Task: estimate the PBEsol + Boltzmann transport with a constant mean free path result for Pd₅SiSn in No. 123 (r2SCAN structure) (remark: the same calculation in r2SCAN missed its lab check).
Answer: Hall carrier density at 295 K from the absolute value of the average Hall coefficient 1.52 ×10²² cm⁻³ and Hall mobility μH at 295 K per nanometer of mean free path 1.31 cm²/Vs

Task: estimate the r²SCAN + Boltzmann transport with a constant mean free path result for bcc barium (r2SCAN structure) (remark: this method missed its lab check; the structure isn't fully relaxed).
Answer: Hall carrier density at 295 K from the absolute value of the average Hall coefficient 0.980 ×10²² cm⁻³ and Hall mobility μH at 295 K per nanometer of mean free path 2.50 cm²/Vs

Q: What does r²SCAN + Boltzmann transport with a constant mean free path give for Nb₃Te in No. 223 (r2SCAN structure) (remark: this method missed its lab check)?
A: The Hall carrier density at 295 K from the absolute value of the average Hall coefficient is 2.13 ×10²² cm⁻³ and the Hall mobility μH at 295 K per nanometer of mean free path is 2.27 cm²/Vs.

Q: What does LAK + Boltzmann transport with a constant mean free path give for B2 LiPd (r2SCAN structure) (remark: the same calculation in r2SCAN missed its lab check)?
A: The Hall carrier density at 295 K from the absolute value of the average Hall coefficient is 3.99 ×10²² cm⁻³ and the Hall mobility μH at 295 K per nanometer of mean free path is 1.45 cm²/Vs.

Task: estimate the PBEsol + Boltzmann transport with a constant mean free path result for CsCl-type MgRh (r2SCAN structure) (remark: the same calculation in r2SCAN missed its lab check).
Answer: Hall carrier density at 295 K from the absolute value of the average Hall coefficient 6.02 ×10²² cm⁻³ and Hall mobility μH at 295 K per nanometer of mean free path 1.36 cm²/Vs

Task: estimate the PBEsol + Boltzmann transport with a constant mean free path result for Ga₂NiSc in No. 63 (r2SCAN structure, axes a < c < b) (remark: the same calculation in r2SCAN missed its lab check).
Answer: Hall carrier density at 295 K from the absolute value of the average Hall coefficient 1.80 ×10²² cm⁻³ and Hall mobility μH at 295 K per nanometer of mean free path 2.22 cm²/Vs

Task: estimate the LAK + Boltzmann transport with a constant mean free path result for B₂LaRu₃ in No. 191 (r2SCAN structure) (remark: the same calculation in r2SCAN missed its lab check).
Answer: Hall carrier density at 295 K from the absolute value of the average Hall coefficient 8.76 ×10²² cm⁻³ and Hall mobility μH at 295 K per nanometer of mean free path 0.668 cm²/Vs

Task: estimate the r²SCAN + spin-orbit coupling + Boltzmann transport with a constant mean free path result for LuPtAs in P63/mmc (r2SCAN structure) (remark: the same calculation in r2SCAN missed its lab check; so anisotropic that a polycrystal's value can lie far from the mean).
Answer: Hall carrier density at 295 K from the absolute value of the average Hall coefficient 1.33 ×10²² cm⁻³ and Hall mobility μH at 295 K per nanometer of mean free path 1.66 cm²/Vs

Q: What does HSE06 + Boltzmann transport with a constant mean free path give for cubic Laves phase Au₂Na (r2SCAN structure) (remark: the same calculation in r2SCAN missed its lab check)?
A: The Hall carrier density at 295 K from the absolute value of the average Hall coefficient is 3.46 ×10²² cm⁻³ and the Hall mobility μH at 295 K per nanometer of mean free path is 1.15 cm²/Vs.

Q: What does r²SCAN + Boltzmann transport with a constant mean free path give for Ga₂LuNi in No. 63 (r2SCAN structure, axes a < c < b) (remark: this method missed its lab check)?
A: The Hall carrier density at 295 K from the absolute value of the average Hall coefficient is 1.63 ×10²² cm⁻³ and the Hall mobility μH at 295 K per nanometer of mean free path is 2.32 cm²/Vs.

Task: estimate the HSE06 + Boltzmann transport with a constant mean free path result for Cu₂Se₂Tl in No. 139 (r2SCAN structure) (remark: the same calculation in r2SCAN missed its lab check; so anisotropic that a polycrystal's value can lie far from the mean).
Answer: Hall carrier density at 295 K from the absolute value of the average Hall coefficient 2.20 ×10²² cm⁻³ and Hall mobility μH at 295 K per nanometer of mean free path 1.23 cm²/Vs

Task: estimate the r²SCAN + Boltzmann transport with a constant mean free path result for GeHfMo in No. 62 (r2SCAN structure, axes b < a < c) (remark: this method missed its lab check; the bands' parts of the mean Hall coefficient nearly cancel, so unequal scattering could change even its sign).
Answer: Hall carrier density at 295 K from the absolute value of the average Hall coefficient 3.90 ×10²² cm⁻³ and Hall mobility μH at 295 K per nanometer of mean free path 0.692 cm²/Vs

Task: estimate the HSE06 + Boltzmann transport with a constant mean free path result for beta-MgPd3 in Pm-3m (r2SCAN structure) (remark: the same calculation in r2SCAN missed its lab check).
Answer: Hall carrier density at 295 K from the absolute value of the average Hall coefficient 17.1 ×10²² cm⁻³ and Hall mobility μH at 295 K per nanometer of mean free path 0.394 cm²/Vs

Q: What does HSE06 + Boltzmann transport with a constant mean free path give for Au₂BaSn₂ in No. 129 (r2SCAN structure) (remark: the same calculation in r2SCAN missed its lab check; so anisotropic that a polycrystal's value can lie far from the mean)?
A: The Hall carrier density at 295 K from the absolute value of the average Hall coefficient is 3.01 ×10²² cm⁻³ and the Hall mobility μH at 295 K per nanometer of mean free path is 1.30 cm²/Vs.

Task: estimate the r²SCAN + spin-orbit coupling + Boltzmann transport with a constant mean free path result for Al₃C₅Hf₃ in No. 194 (r2SCAN structure) (remark: the same calculation in r2SCAN missed its lab check; so anisotropic that a polycrystal's value can lie far from the mean; numerically unsure, as it hardly conducts in one direction).
Answer: Hall carrier density at 295 K from the absolute value of the average Hall coefficient 1.23 ×10²² cm⁻³

Task: estimate the r²SCAN + Boltzmann transport with a constant mean free path result for CaAg2 in Imma (r2SCAN structure, axes a < b < c) (remark: this method missed its lab check).
Answer: Hall carrier density at 295 K from the absolute value of the average Hall coefficient 1.51 ×10²² cm⁻³ and Hall mobility μH at 295 K per nanometer of mean free path 2.72 cm²/Vs

Q: What does r²SCAN + Boltzmann transport with a constant mean free path give for AgTi₂ in No. 139 (r2SCAN structure) (remark: this method missed its lab check)?
A: The Hall carrier density at 295 K from the absolute value of the average Hall coefficient is 4.97 ×10²² cm⁻³ and the Hall mobility μH at 295 K per nanometer of mean free path is 0.859 cm²/Vs.

Q: What does LAK + Boltzmann transport with a constant mean free path give for Pt₂W in No. 71 (r2SCAN structure, axes a < b < c) (remark: the same calculation in r2SCAN missed its lab check; so anisotropic that a polycrystal's value can lie far from the mean)?
A: The Hall carrier density at 295 K from the absolute value of the average Hall coefficient is 4.96 ×10²² cm⁻³ and the Hall mobility μH at 295 K per nanometer of mean free path is 1.39 cm²/Vs.

Q: What does PBEsol + Boltzmann transport with a constant mean free path give for NaTl (sodium thallide) in No. 194 (r2SCAN structure) (remark: the same calculation in r2SCAN missed its lab check; so anisotropic that a polycrystal's value can lie far from the mean)?
A: The Hall carrier density at 295 K from the absolute value of the average Hall coefficient is 0.144 ×10²² cm⁻³ and the Hall mobility μH at 295 K per nanometer of mean free path is 11.2 cm²/Vs.

Q: What does LAK + Boltzmann transport with a constant mean free path give for CsCu₄S₃ in No. 123 (r2SCAN structure) (remark: the same calculation in r2SCAN missed its lab check; so anisotropic that a polycrystal's value can lie far from the mean)?
A: The Hall carrier density at 295 K from the absolute value of the average Hall coefficient is 1.14 ×10²² cm⁻³ and the Hall mobility μH at 295 K per nanometer of mean free path is 1.76 cm²/Vs.

Q: What does PBEsol + Boltzmann transport with a constant mean free path give for epsilon-titanium hydride (r2SCAN structure) (remark: the same calculation in r2SCAN missed its lab check)?
A: The Hall carrier density at 295 K from the absolute value of the average Hall coefficient is 2.67 ×10²² cm⁻³ and the Hall mobility μH at 295 K per nanometer of mean free path is 1.59 cm²/Vs.

Q: What does r²SCAN + Boltzmann transport with a constant mean free path give for MoGe2 in Pnma (r2SCAN structure, axes b < a < c) (remark: this method missed its lab check; the bands' parts of the mean Hall coefficient nearly cancel, so unequal scattering could change even its sign)?
A: The Hall carrier density at 295 K from the absolute value of the average Hall coefficient is 0.738 ×10²² cm⁻³ and the Hall mobility μH at 295 K per nanometer of mean free path is 0.864 cm²/Vs.

Q: What does LAK + Boltzmann transport with a constant mean free path give for Bi₂Pd₃S₂ in No. 199 (r2SCAN structure) (remark: the same calculation in r2SCAN missed its lab check)?
A: The Hall carrier density at 295 K from the absolute value of the average Hall coefficient is 1.37 ×10²² cm⁻³ and the Hall mobility μH at 295 K per nanometer of mean free path is 1.55 cm²/Vs.

Task: estimate the r²SCAN + Boltzmann transport with a constant mean free path result for Al₃Os₂ in No. 139 (r2SCAN structure) (remark: this method missed its lab check; so anisotropic that a polycrystal's value can lie far from the mean).
Answer: Hall carrier density at 295 K from the absolute value of the average Hall coefficient 2.03 ×10²² cm⁻³ and Hall mobility μH at 295 K per nanometer of mean free path 1.93 cm²/Vs

Q: What does HSE06 + Boltzmann transport with a constant mean free path give for Ga₂Zr in No. 65 (r2SCAN structure, axes a < c < b) (remark: the same calculation in r2SCAN missed its lab check)?
A: The Hall carrier density at 295 K from the absolute value of the average Hall coefficient is 1.51 ×10²² cm⁻³ and the Hall mobility μH at 295 K per nanometer of mean free path is 2.25 cm²/Vs.

Q: What does r²SCAN + spin-orbit coupling + Boltzmann transport with a constant mean free path give for HfSiTe (hafnium silicon telluride) in No. 129 (r2SCAN structure) (remark: the same calculation in r2SCAN missed its lab check; without dispersion, so weakly bound layers or chains may lie too far apart; so anisotropic that a polycrystal's value can lie far from the mean)?
A: The Hall carrier density at 295 K from the absolute value of the average Hall coefficient is 1.09 ×10²² cm⁻³ and the Hall mobility μH at 295 K per nanometer of mean free path is 1.97 cm²/Vs.

Task: estimate the r²SCAN + spin-orbit coupling + Boltzmann transport with a constant mean free path result for NaSn5 in P-421m (r2SCAN structure) (remark: the same calculation in r2SCAN missed its lab check; so anisotropic that a polycrystal's value can lie far from the mean).
Answer: Hall carrier density at 295 K from the absolute value of the average Hall coefficient 0.359 ×10²² cm⁻³ and Hall mobility μH at 295 K per nanometer of mean free path 5.56 cm²/Vs

Task: estimate the PBEsol + Boltzmann transport with a constant mean free path result for Y5Ir3 in P63/mcm (r2SCAN structure) (remark: the same calculation in r2SCAN missed its lab check; the structure isn't fully relaxed; the mean Hall coefficient's sign depends on the scattering that is assumed).
Answer: Hall carrier density at 295 K from the absolute value of the average Hall coefficient 1.68 ×10²² cm⁻³ and Hall mobility μH at 295 K per nanometer of mean free path 1.23 cm²/Vs

Task: estimate the PBEsol + Boltzmann transport with a constant mean free path result for CaCu₄P₂ in No. 136 (r2SCAN structure) (remark: the same calculation in r2SCAN missed its lab check; so anisotropic that a polycrystal's value can lie far from the mean).
Answer: Hall carrier density at 295 K from the absolute value of the average Hall coefficient 1.05 ×10²² cm⁻³ and Hall mobility μH at 295 K per nanometer of mean free path 2.12 cm²/Vs

Q: What does r²SCAN + spin-orbit coupling + Boltzmann transport with a constant mean free path give for LaIrIn2 in Cmcm (r2SCAN structure, axes a < c < b) (remark: the same calculation in r2SCAN missed its lab check; the mean Hall coefficient's sign depends on the scattering that is assumed)?
A: The Hall carrier density at 295 K from the absolute value of the average Hall coefficient is 2.27 ×10²² cm⁻³ and the Hall mobility μH at 295 K per nanometer of mean free path is 1.37 cm²/Vs.

Q: What does HSE06 + Boltzmann transport with a constant mean free path give for AsNbNi in No. 62 (r2SCAN structure, axes b < a < c) (remark: the same calculation in r2SCAN missed its lab check)?
A: The Hall carrier density at 295 K from the absolute value of the average Hall coefficient is 0.301 ×10²² cm⁻³ and the Hall mobility μH at 295 K per nanometer of mean free path is 3.89 cm²/Vs.

Q: What does HSE06 + Boltzmann transport with a constant mean free path give for GeHfTe in No. 129 (r2SCAN structure) (remark: the same calculation in r2SCAN missed its lab check; so anisotropic that a polycrystal's value can lie far from the mean)?
A: The Hall carrier density at 295 K from the absolute value of the average Hall coefficient is 0.696 ×10²² cm⁻³ and the Hall mobility μH at 295 K per nanometer of mean free path is 2.94 cm²/Vs.